Formula & Space group & Functional & Remark & Energy of mixing from LuPd4 and LuAu4 in the I4/m structure [meV/atom] \\
\hline
LuPdAu3 & Cm & HISS & doubtful: it includes the strain energy of another functional's geometry & -35.31 \\